Calculated properties

formula & case & method & remark & log10 of the high-pressure rate constant in s⁻¹ (200 °C) & log10 of the high-pressure rate constant in s⁻¹ (300 °C) & log10 of the high-pressure rate constant in s⁻¹ (400 °C) \\
\hline
gas-phase reaction InH2(SH) → InH + H2S & - & transition-state theory on ωB97M-V//PBE0-D3(BJ) & not checked against measurements & -9.5 & -5.4 & -2.5 \\
gas-phase reaction Mo(O)HBr2 → MoOBr + HBr & - & transition-state theory on ωB97M(2)//PBE0-D3(BJ) & not checked against measurements; the saddle lies below the separated products; the products need a change of spin & -11.0 & -6.4 & -3.3 \\
gas-phase reaction SiF3(NHiPr) → SiF3(NH2) + propene & - & transition-state theory on r2SCAN-D4//PBE0-D3(BJ) & not checked against measurements & -16.8 & -11.5 & -7.8 \\
gas-phase reaction SiF3(NHiPr) → SiHF3 + HN=CMe2 & - & transition-state theory on ωB97M(2)//PBE0-D3(BJ) & not checked against measurements & -19.8 & -14.1 & -10.1 \\
gas-phase reaction Si(NHiPr)(NMe2)3 → SiH(NMe2)3 + HN=CMe2 & - & transition-state theory on r2SCAN-D4//PBE0-D3(BJ) & not checked against measurements & -19.0 & -13.5 & -9.5 \\
the gas-phase reaction WHF3 → WF2 + HF & - & transition-state theory on r2SCAN-D4//PBE0-D3(BJ) & not checked against measurements; the saddle lies below the separated products; spin-orbit coupling is treated only roughly; a ground state's spin is unsure & -17.3 & -11.7 & -8.0 \\
gas-phase reaction BH2(NiPr2) → BH2(NHiPr) + propene & - & transition-state theory on PBE0-D3(BJ) & not checked against measurements & -22.8 & -16.2 & -11.7 \\
gas-phase reaction InMe2(iPr) → InHMe2 + propene & - & transition-state theory on ωB97M(2)//PBE0-D3(BJ) & not checked against measurements & -4.8 & -1.8 & 0.3 \\
the gas-phase reaction SbH2(SH) → SbH + H2S & - & transition-state theory on r2SCAN-D4//PBE0-D3(BJ) & not checked against measurements; the products need a change of spin & -4.8 & -1.6 & 0.7 \\
gas-phase reaction As(vinyl)3 → AsH(vinyl)2 + C2H2 & - & transition-state theory on r2SCAN-D4//PBE0-D3(BJ) & not checked against measurements & -23.6 & -17.2 & -12.7 \\
gas-phase reaction PH2Et → PH3 + C2H4 & - & transition-state theory on ωB97M-V//PBE0-D3(BJ) & not checked against measurements & -20.1 & -14.2 & -10.0 \\
gas-phase reaction SiH3(NEtMe) → SiH3(NHMe) + C2H4 & - & transition-state theory on PBE0-D3(BJ) & not checked against measurements & -18.3 & -12.8 & -8.9 \\
the gas-phase reaction SnH3(vinyl) → SnH4 + C2H2 & - & transition-state theory on PBE0-D3(BJ) & not checked against measurements & -24.1 & -17.5 & -12.7 \\
gas-phase reaction GeH3(OtBu) → GeH3(OH) + Me2C=CH2 & - & transition-state theory on PBE0-D3(BJ) & not checked against measurements & -11.8 & -7.3 & -4.2 \\
gas-phase reaction TiHBr3 → TiBr2 + HBr & - & transition-state theory on r2SCAN-D4//PBE0-D3(BJ) & not checked against measurements; the saddle lies below the separated products; the functionals disagree widely; the program warned about an electronic state; the products need a change of spin & -11.8 & -7.2 & -4.0 \\
gas-phase reaction MoO2(NMe2)2 → MoO2H(NMe2) + MeN=CH2 & - & transition-state theory on ωB97M-V//PBE0-D3(BJ) & not checked against measurements & -9.3 & -5.4 & -2.6 \\
the gas-phase reaction Sn(OiPr)4 → Sn(OH)(OiPr)3 + propene & - & transition-state theory on ωB97M-V//PBE0-D3(BJ) & not checked against measurements & -13.1 & -8.2 & -4.8 \\
the gas-phase reaction Ti(NMe2)3(OEt) → Ti(NMe2)3(OH) + C2H4 & - & transition-state theory on ωB97M(2)//PBE0-D3(BJ) & not checked against measurements & -17.0 & -11.6 & -7.9 \\
gas-phase reaction HfCl3(NHiPr) → HfHCl3 + HN=CMe2 & - & transition-state theory on ωB97M(2)//PBE0-D3(BJ) & not checked against measurements; the saddle lies below the separated products & -5.0 & -1.2 & 1.0 \\
gas-phase reaction Hf(NMe2)3(OMe) → HfH(NMe2)3 + HCHO & - & transition-state theory on ωB97M-V//PBE0-D3(BJ) & not checked against measurements; the saddle lies below the separated products & -13.3 & -8.7 & -5.3 \\
gas-phase reaction GaH2(iBu) → GaH + isobutane & - & transition-state theory on PBE0-D3(BJ) & not checked against measurements & -14.7 & -9.7 & -6.3 \\
the gas-phase reaction ZnMe(vinyl) → ZnHMe + C2H2 & - & transition-state theory on ωB97M(2)//PBE0-D3(BJ) & not checked against measurements & -13.4 & -8.7 & -5.3 \\
the gas-phase reaction SeH(OSiMe3) → Se + SiMe3(OH) & - & transition-state theory on ωB97M-V//PBE0-D3(BJ) & not checked against measurements; the products need a change of spin & -6.2 & -2.8 & -0.5 \\
the gas-phase reaction SiMe3(NHMe) → SiHMe3 + HN=CH2 & - & transition-state theory on ωB97M-V//PBE0-D3(BJ) & not checked against measurements & -25.3 & -18.7 & -14.1 \\
gas-phase reaction GeMe3(NEt2) → GeMe3(NHEt) + C2H4 & - & transition-state theory on r2SCAN-D4//PBE0-D3(BJ) & not checked against measurements & -14.6 & -9.7 & -6.3 \\
the gas-phase reaction Te(NiPr2)2 → Te(NHiPr)(NiPr2) + propene & - & transition-state theory on PBE0-D3(BJ) & not checked against measurements & -15.1 & -10.1 & -6.6 \\
the gas-phase reaction Al(nBu)Cl2 → AlHCl2 + C4H8 & C4H8: 1-butene & transition-state theory on ωB97M(2)//PBE0-D3(BJ) & not checked against measurements & -2.9 & -0.1 & 1.9 \\
gas-phase reaction Ga(OEt) → GaH + MeCHO & - & transition-state theory on r2SCAN-D4//PBE0-D3(BJ) & not checked against measurements; the saddle lies below the separated products & -5.0 & -1.4 & 1.0 \\
gas-phase reaction ZrCp2(OtBu)2 → ZrCp2(OH)(OtBu) + Me2C=CH2 & - & transition-state theory on ωB97M-V//PBE0-D3(BJ) & not checked against measurements & -15.0 & -10.0 & -6.5 \\
gas-phase reaction Zr(NHEt)(NMe2)3 → Zr(NH2)(NMe2)3 + C2H4 & - & transition-state theory on CCSD(T)//PBE0-D3(BJ) & not checked against measurements & -16.9 & -11.6 & -7.9 \\
gas-phase reaction SiF3(NEtMe) → SiHF3 + MeN=CHMe & - & transition-state theory on ωB97M-V//PBE0-D3(BJ) & not checked against measurements & -19.5 & -13.8 & -9.7 \\
the gas-phase reaction SiH2(NEt2)2 → SiH3(NEt2) + EtN=CHMe & - & transition-state theory on ωB97M-V//PBE0-D3(BJ) & not checked against measurements & -20.2 & -14.4 & -10.3 \\